First-principles data

Q: What does optB88-vdW//rev-vdW-DF2 give for the reaction Ru(dmbd)(CO)3* → Ru(dmbd)(CO)2* + CO* on Ru(0001) precovered with 7.5 H per nm² (1.59 nm² cell, dmbd: 2,3-dimethylbutadiene) (remark: the same calculation in rev-vdW-DF2 missed its lab check on clean surfaces' barriers)?
A: The apparent activation barrier, referenced to the gas-phase reactant is -3.21 eV and the difference in gas-referenced transition-state energy between the covered and clean surfaces (covered − clean) is 0.15 eV.

Q: What does RPBE//r²SCAN+rVV10 give for the etch step (*O)2SiF2 + SF4(g) → (*O)SiF3 + *OSF3 (SF4 breaking the Si-O back bond) on α-quartz SiO2(0001) with a geminal silanol density of 9.7 nm⁻² (1.44 nm² cell) (remark: r2SCAN+rVV10 missed its lab check on barriers)?
A: The reaction barrier measured from the adsorbed initial state is 3.19 eV, the barrier height relative to the separated reactants is 3.10 eV and the reverse barrier is 0.30 eV.

Task: estimate the DFT (r2SCAN) result for an ordinary bond between two Si atoms close to where nitrided SiO2 meets the (001) face of silicon (1.2 Å into the Si from interface 1) (remark: one site in one model; shallow levels aren't counted).
Answer: single stable charge state over the full range of EF in the Si gap 0.00 e

Q: What does r²SCAN+rVV10 give for tetragonal HfO2 (P42/nmc) whose cation sites are 6.25% Al and 6.25% Sc and whose O sites are 3.12% vacant for charge compensation (stress-free, one quasi-random Hf28Al2Sc2O62 cell) (remark: the tetragonal cell is distorted, and is tetragonal only on average)?
A: The average Bader charge per Al atom is 2.58 e, the average Bader charge per Hf atom is 2.73 e, the average Bader charge per Sc atom is 2.13 e and the average Bader charge per O atom is -1.38 e.

Q: What does HSE06 ΔSCF on r²SCAN geometries give for an O atom (neighbours Ga at 1.85 Å (which has 4 O), Zn at 2.00 Å (4 O), In at 2.09 Å (6 O), Zn at 2.14 Å (5 O); 2.42 Å from the defect) at interstitial H (charge -1; as H on metal; nearest metals Zn at 1.6 Å, Zn at 1.7 Å, Ga at 2.5 Å, Ga at 2.8 Å and In at 3.5 Å) in amorphous form of InGaZnO4 (remark: not checked against measurements; a learned potential made the glass; usually not the lowest form at this charge; includes a lasting rearrangement of the glass; without the cell's charged background, about 0.2 eV higher per unit of positive charge)?
A: The O 1s XPS binding energy shift vs. the mean over O atoms in the defect-free film is -0.09 eV.

Task: estimate the r²SCAN+rVV10//rev-vdW-DF2 result for the surface reaction Al(N(CH3)2)2F(ads) → Al(N(CH3)2)F(ads) + N(CH3)2(ads) on CoAl(110) with mixed Al/Co termination (remark: the same calculation in rev-vdW-DF2 missed its lab check; the barrier may be far too high, as the path may not begin at the reactant's lowest pose; the slab's lower magnetic state isn't used).
Answer: reaction barrier measured from the adsorbed reactant 0.24 eV and apparent activation barrier, referenced to the gas-phase reactant -2.46 eV

Q: What does hybrid DFT (HSE06) give for wurtzite AlN co-doped with B (12.5% of cation sites) and Y (12.5% of cation sites) (stress-free, one quasi-random Al36B6Y6N48 cell) (remark: the same calculation in r2SCAN+rVV10 missed its lab check)?
A: The squared thickness-mode coupling factor k_t² is 9.2 %.

Task: estimate the transition-state theory on optB88-vdW//r²SCAN+rVV10 result for the reaction O-H* + Ru(EtCp)(NC4H4) → O-Ru(NC4H4)* + EtCpH (Ru(EtCp)(NC4H4) = (ethylcyclopentadienyl)(pyrrolyl)ruthenium) on amorphous WO3 with 4.1 OH per nm² (a model of tungsten's native oxide) (1.46 nm² cell, gas at 10 Pa) (remark: r2SCAN+rVV10 missed its lab check on sticking probabilities; a lower path may exist; one patch of a glass that a learned potential made; with estimated vibrations).
Answer: log10(k/s⁻¹) from the adsorbed state at 250 °C -0.7